Calculated properties

| Crystal | Case | Functional | Remark | Result |
|---|---|---|---|---|
| bare Ru(0001) slab | C atom (bonded to 3 H and C; C-C 1.52 Å; one of 2 alike) of intact adsorbed AlEt3, θ = 0.99 nm⁻² | PBEsol ΔSCF on r2SCAN+rVV10 geometries | not checked against measurements; partly dissociated, with a bond stretched by over 18% | core-level C 1s binding-energy shift (relative to C bonded to 3 H and C in gaseous AlEt3, after adding the adsorbate-free surface's work function) -0.91 eV |
| dried a-SiO2 slab with a free OH coverage of 1.4 nm⁻² and strained Si exposed at the surface | C atom (in C4F6; bonded to 2 C and F) of reacted hexafluorobutadiene (inserted into a surface Si-O bond), θ = 0.69 nm⁻² | PBEsol ΔSCF on r2SCAN+rVV10 geometries | not checked against measurements; one small patch, and a learned potential made the glass; the surface is metastable, as it has a lower form; other products may be lower | core-level C 1s binding-energy shift (relative to C bonded to 2 C and F in gaseous C4F6) -0.79 eV |
| bare (110) face of RuAl | C atom (in C2H6N; bonded to 3 H and N) of reacted Sn(NMe2)4 (split into C6H18N3Sn (on Al and Ru) and C2H6N (on Al and Ru)), θ = 1.00 nm⁻² | RPBE ΔSCF on r2SCAN+rVV10 geometries | not checked against measurements; other products may be lower | core-level C 1s binding-energy shift (relative to C bonded to 3 H and N in gaseous Sn(NMe2)4, after adding the adsorbate-free surface's work function) -1.20 eV |
| bare W(110) slab | C atom (in C2H6Si; bonded to 3 H and Si) of the adsorbed product of the step SiMe3* → SiMe2* + Me* (earlier: SiMe3(NMe2) dissociates at its bond to NMe2), θ = 0.88 nm⁻² | PBEsol ΔSCF on r2SCAN+rVV10 geometries | not checked against measurements; the product may have lower forms | core-level C 1s binding-energy shift (relative to C bonded to 3 H and Si in gaseous SiMe3(NMe2), after adding the adsorbate-free surface's work function) -0.88 eV |
| a-InGaZnO4 (6.9 OH/nm²) | C atom (bonded to 3 H and C; one of 3 alike) of intact adsorbed GaEt3, θ = 0.86 nm⁻² | HSE06 ΔSCF on r2SCAN+rVV10 geometries | not checked against measurements; one small patch, and a learned potential made the glass; the surface is metastable, as it has a lower form | core-level C 1s binding-energy shift (relative to C bonded to 3 H and C in gaseous GaEt3) -1.06 eV |
| p(2×1)-O/Mo(110) (0.5 ML, threefold hollow) | C atom (in CH3O; bonded to 3 H and O) of the adsorbed product of the step MeOH → OMe* + H* (MeOH dissociates at a bond to H), θ = 0.89 nm⁻² | r2SCAN ΔSCF on r2SCAN+rVV10 geometries | not checked against measurements; the product may have lower forms | core-level C 1s binding-energy shift (relative to C bonded to 3 H and O in gaseous MeOH, after adding the adsorbate-free surface's work function) -1.44 eV; initial-state part of the C 1s shift (relative to C bonded to 3 H and O in gaseous MeOH, after adding the adsorbate-free surface's work function) 1.28 eV; final-state (screening) part of the C 1s shift (relative to C bonded to 3 H and O in gaseous MeOH, after adding the adsorbate-free surface's work function) -2.72 eV |
| bare (110) face of NiAl | C atom (in C2H3O; bonded to O and C, and to Ni of the surface) of reacted acetic acid (split into C2H3O (on Al and Ni) and OH (on Al and Ni)), θ = 1.08 nm⁻² | PBEsol ΔSCF on r2SCAN+rVV10 geometries | not checked against measurements; other products may be lower | core-level C 1s binding-energy shift (relative to C bonded to 2 O and C in gaseous AcOH, after adding the adsorbate-free surface's work function) -4.99 eV |
| bare Ir(111) | C atom (in C14H17Ru; bonded to 3 H and C) of the adsorbed product of the step Ru(EtCp)2 → C14H17Ru* + H* (Ru(EtCp)2 dissociates at a C-H bond of an ethyl's CH3), coverage 0.98 per nm² | RPBE ΔSCF on r2SCAN+rVV10 geometries | not checked against measurements; the product may have lower forms | core-level C 1s binding-energy shift (relative to C bonded to 3 H and C in gaseous Ru(EtCp)2, after adding the adsorbate-free surface's work function) -0.31 eV |